First-principles data

compound; system; theory; Sb-O distance [Å]
gaseous Sb(OH)⁺; doublet, cation of: hydroxoantimony; ωB97X-D3(BJ); 1.872